Calculated properties

Formula & Case & Functional & Remark & Result \\
\hline
Ge-Ge bond of the germanium cluster model Ge(OH)3-GeH3 undergoing oxidation by peroxyacetic acid plus HF in aqueous solution & 3 more H2O in the explicit shell, preassociated etchant at 1 mol/L, alternative to the lowest route, oxidation via several elementary steps & ωB97M-V/SMD//B3LYP-D4 & this method missed its lab check; probably too high, as this functional overestimates saddles with a long O-O bond; ωB97M-V's barriers for Ge and SiGe are far above those from measured etch rates & maximum Gibbs energy rise from the reactants or any minimum to a later transition state at 25 °C 106.4 kJ/mol \\
aqueous cleavage of the Si-N bond of SiF3-N(SiH3)2 (a cluster model of silicon nitride) by NH2OH attacking through its O & 1 M etchant, 3 more waters treated explicitly, associative channel & ωB97M-V/SMD//B3LYP-D4 & this method missed its lab check; ωB97M-V's Si-N barriers are far below those from measured etch rates & activation free energy at 25 °C (largest rise from the reactants or any earlier minimum, on or off the pathway) 58.3 kJ/mol; per-bond log_10(k_TST/L mol⁻¹ s⁻¹) at 25 °C in the dilute limit 6.2 \\